Computed values

With transition-state theory on r2SCAN+rVV10, we obtain for the reaction [C2H5O]* + Ru(PhEt)(Et-chd) → [C2H5O]Ru(PhEt)* + Et-chd (Ru(PhEt)(Et-chd) = (1-ethyl-1,4-cyclohexadiene)(ethylbenzene)ruthenium) at a full inhibitor layer of ethanol (bound by EtOH → C2H5O* + ½ H2; 5.7 per nm²), less one molecule per cell, on clean ruthenium (0001) surface (10 Pa gas pressure, 1.57 nm² cell) (remark: not checked against measurements; a spectator ligand has slipped on or left its metal; from a constrained structure, not a true saddle; the true top may be higher; with estimated vibrations) a log10 of the net rate per site in s⁻¹, ignoring competing reactions (350 °C) of -19.3. Calculations on the reaction Hf(NEtMe)4 → HfC12H32N4(H)* (in which the surface's O-H bond parts, with what it took from the surface in brackets; Hf(NEtMe)4 = tetrakis(ethylmethylamido)hafnium) at a full inhibitor layer of trimethoxy(propyl)silane (bound by Si(nPr)(OMe)3 + H* → SiC5H13O2* + CH4O; 2.5 per nm²) on amorphous HfO2 with 6.7 OH per nm² (1.19 nm² cell, gas at 10 Pa) with transition-state theory on HSE06-D3(BJ)//r2SCAN+rVV10 (remark: not checked against measurements; an unconfirmed saddle; one patch of a glass that a learned potential made; other bonds change too; the product can fall back, so it assumes a further step that takes 1 s; with estimated vibrations) yield a log10 of the net rate per site in s⁻¹, ignoring competing reactions (250 °C) of -23.4 and a log10 of the net rate per site in s⁻¹, ignoring competing reactions (350 °C) of -22.5. Calculations on the reaction LaCp3 → C15H14La* + H* (by C-H scission, with the H going to the surface's N; LaCp3 = tris(cyclopentadienyl)lanthanum) on pristine TiN(100) (10 Pa gas pressure, 1.16 nm² cell) with transition-state theory on r2SCAN+rVV10 (remark: this method missed its lab check on sticking probabilities; the product can fall back, so it assumes a further step that takes 1 s; with estimated vibrations) yield a log10 of the net rate per site in s⁻¹, ignoring competing reactions (150 °C) of -7.1, a log10 of the net rate per site in s⁻¹, ignoring competing reactions (250 °C) of -8.2, a log10 of the net rate per site in s⁻¹, ignoring competing reactions (350 °C) of -9.1 and a log10 of the net rate per site in s⁻¹, ignoring competing reactions (450 °C) of -9.8. Calculations on the reaction O-H* + Y(MeCp)3 → O-Y(MeCp)2* + MeCpH (Y(MeCp)3 = tris(methylcyclopentadienyl)yttrium) at a full inhibitor layer of (dimethylamino)trimethylsilane (bound by SiMe3(NMe2) + H* → SiC3H9* + C2H7N; 2.8 per nm²), less one molecule per cell, on amorphous SiO2 surface bearing 4.1 OH groups per nm² (10 Pa gas pressure, 1.45 nm² cell) with transition-state theory on r2SCAN+rVV10 (remark: not checked against measurements; one patch of a glass that a learned potential made; the slab has a lower form; with estimated vibrations) yield a log10 of the net rate per site in s⁻¹, ignoring competing reactions (150 °C) of -2.2, a log10 of the net rate per site in s⁻¹, ignoring competing reactions (250 °C) of -2.4 and a log10 of the net rate per site in s⁻¹, ignoring competing reactions (350 °C) of -2.5. With transition-state theory on r2SCAN+rVV10, we obtain for the reaction Ta(NtBu)(NMe2)3 → Ta(NtBu)(NMe2)2* + NMe2* (Ta(NtBu)(NMe2)3 = (tert-butylimido)tris(dimethylamido)tantalum) at a full inhibitor layer of aniline (bound by aniline → C6H6N* + ½ H2; 2.7 per nm²) on clean tungsten (110) surface (10 Pa gas pressure, 1.48 nm² cell) (remark: not checked against measurements; the inhibitors move aside, over an unknown barrier; the product can fall back, so it assumes a further step that takes 1 s; with estimated vibrations) a log10 of the net rate per site in s⁻¹, ignoring competing reactions (150 °C) of -12.8, a log10 of the net rate per site in s⁻¹, ignoring competing reactions (250 °C) of -14.0 and a log10 of the net rate per site in s⁻¹, ignoring competing reactions (350 °C) of -14.8. Calculations on the reaction N-H* + Hf(NMe2)4 → N-Hf(NMe2)3* + HNMe2 (Hf(NMe2)4 = tetrakis(dimethylamido)hafnium) at a full inhibitor layer of (3-aminopropyl)triethoxysilane (bound by APTES → SiC9H22NO3* + H*; 1.7 per nm²) on a-Si3N4 slab terminated by NH2 (4.3 nm⁻²) and NH (4.3 nm⁻²) (10 Pa gas pressure, 1.16 nm² cell) with transition-state theory on r2SCAN+rVV10 (remark: not checked against measurements; an unconfirmed saddle; its edge-sharing tetrahedra may be unusually reactive; one patch of a glass that a learned potential made; the reference layer relaxed to a lower form; the separated products may be too high; the slab has a lower form; with estimated vibrations) yield a log10 of the net rate per site in s⁻¹, ignoring competing reactions (150 °C) of -7.5, a log10 of the net rate per site in s⁻¹, ignoring competing reactions (250 °C) of -7.5 and a log10 of the net rate per site in s⁻¹, ignoring competing reactions (350 °C) of -7.6. Calculations on the reaction O-H* + MoCl5 → O-MoCl4* + HCl at a full inhibitor layer of 3-hexyne (bound by hexyne + H* → C6H11*; 2.7 per nm²), less one molecule per cell, on native oxide of tungsten, modeled as amorphous WO3 with 4.1 OH per nm² (10 Pa gas pressure, 1.46 nm² cell) with transition-state theory on rev-vdW-DF2//r2SCAN+rVV10 (remark: not checked against measurements; from a constrained structure, not a true saddle; one patch of a glass that a learned potential made; the products lie above the transition state; with estimated vibrations) yield a log10 of the net rate per site in s⁻¹, ignoring competing reactions (250 °C) of -3.1, a log10 of the net rate per site in s⁻¹, ignoring competing reactions (400 °C) of -2.4 and a log10 of the net rate per site in s⁻¹, ignoring competing reactions (550 °C) of -2.0. With transition-state theory on optB88-vdW//r2SCAN+rVV10, we obtain for the reaction Ru(EtCp)2 → C14H17Ru* + H* (by C-H scission; Ru(EtCp)2 = bis(ethylcyclopentadienyl)ruthenium) at a full inhibitor layer of isopropanol (bound by iPrOH → C3H7O* + ½ H2; 3.4 per nm²), less one molecule per cell, on clean copper (111) surface (10 Pa gas pressure, 1.48 nm² cell) (remark: not checked against measurements; assumes that the H is carried off; the inhibitors move aside, over an unknown barrier; with estimated vibrations) a log10 of the net rate per site in s⁻¹, ignoring competing reactions (150 °C) of -4.0, a log10 of the net rate per site in s⁻¹, ignoring competing reactions (250 °C) of -3.4 and a log10 of the net rate per site in s⁻¹, ignoring competing reactions (350 °C) of -2.9.